{"compound": "tetragonal ordered TiAuCuIn0.5Al0.5", "space_group": "No. 115", "method": "BEEF-vdW", "near-Fermi-level density of states (DOS, window half-width ≈ 0.2 eV) [states/eV per atom]": 0.564}
{"compound": "tetragonal MoTi4", "space_group": "No. 87", "method": "mBEEF", "near-Fermi-level density of states (DOS, window half-width ≈ 0.2 eV) [states/eV per atom]": 1.524}
{"compound": "CaTiZnGa", "space_group": "F-43m", "method": "GGA-PBEsol", "near-Fermi-level density of states (DOS, window half-width ≈ 0.2 eV) [states/eV per atom]": 0.866, "Fermi-surface average of vF [10⁵ m/s]": 2.343, "near-EF spin polarization [%]": 25.92, "VRH shear modulus G [GPa]": 29.53, "isotropic Young's modulus in the Voigt–Reuss–Hill (VRH) scheme [GPa]": 77.52, "single-crystal elastic constant C11 [GPa]": 86.82}
{"compound": "orthorhombic Ir3AlTa", "space_group": "No. 63", "method": "optB88-vdW", "near-Fermi-level density of states (DOS, window half-width ≈ 0.2 eV) [states/eV per atom]": 0.452}
{"compound": "SrAl2Zn2Ga2", "space_group": "R-3m", "system": "on the lattice of SrMg2Zn2Ga2", "method": "GGA-PBEsol", "near-Fermi-level density of states (DOS, window half-width ≈ 0.2 eV) [states/eV per atom]": 0.335}
{"compound": "ScIrSn", "space_group": "F-43m", "method": "r²SCAN", "near-Fermi-level density of states (DOS, window half-width ≈ 0.2 eV) [states/eV per atom]": 1.066, "Fermi-surface average of vF [10⁵ m/s]": 3.524, "directionally averaged bare plasma frequency [eV]": 4.527, "direction-averaged ρλ [10⁻¹⁶ Ω m²]": 10.05}
{"compound": "tetragonal V2WTiGe2", "space_group": "No. 99", "method": "HSE", "near-Fermi-level density of states (DOS, window half-width ≈ 0.2 eV) [states/eV per atom]": 0.447}
{"compound": "Zr2CN", "space_group": "I41/amd", "method": "GGA-PBEsol", "near-Fermi-level density of states (DOS, window half-width ≈ 0.2 eV) [states/eV per atom]": 0.239}
{"compound": "monoclinic ordered Hf0.5Ti0.5NbC2", "space_group": "No. 10", "method": "TM", "near-Fermi-level density of states (DOS, window half-width ≈ 0.2 eV) [states/eV per atom]": 0.312}
{"compound": "cubic Cu2ScMg", "space_group": "No. 225", "system": "(111)-plane biaxial strain: -1%", "method": "HSE", "near-Fermi-level density of states (DOS, window half-width ≈ 0.2 eV) [states/eV per atom]": 0.556, "Fermi-surface average of vF [10⁵ m/s]": 6.040, "E(ε) − E(0) [meV per atom]": 1.785, "average in-plane stress (tensile positive) [GPa]": -1.718}
{"compound": "rhombohedral InMg3Ba2", "space_group": "No. 166", "system": "using the Ba2Mg3Al cell parameters", "method": "HSE", "near-Fermi-level density of states (DOS, window half-width ≈ 0.2 eV) [states/eV per atom]": 0.724}
{"compound": "tetragonal ordered PdNiGe0.5Si0.5", "space_group": "No. 99", "method": "DFT-LDA", "near-Fermi-level density of states (DOS, window half-width ≈ 0.2 eV) [states/eV per atom]": 0.159}
{"compound": "rhombohedral In3As2", "space_group": "No. 166", "method": "MS-B86bl", "near-Fermi-level density of states (DOS, window half-width ≈ 0.2 eV) [states/eV per atom]": 0.348}
{"compound": "MoP", "space_group": "Cmcm", "method": "rev-vdW-DF2", "near-Fermi-level density of states (DOS, window half-width ≈ 0.2 eV) [states/eV per atom]": 0.617, "Fermi-surface average of vF [10⁵ m/s]": 5.032}
{"compound": "orthorhombic In2RhY", "space_group": "No. 63", "system": "(100)-plane biaxial strain: +1.6%", "method": "r²SCAN", "near-Fermi-level density of states (DOS, window half-width ≈ 0.2 eV) [states/eV per atom]": 0.557, "E(ε) − E(0) [meV per atom]": 3.008, "average in-plane stress (tensile positive) [GPa]": 1.129}
{"compound": "tetragonal MgZn2Rh4Ti", "space_group": "No. 123", "system": "using the TiRh4Zn2Al cell parameters", "method": "r2SCAN+D3(BJ)", "near-Fermi-level density of states (DOS, window half-width ≈ 0.2 eV) [states/eV per atom]": 0.338}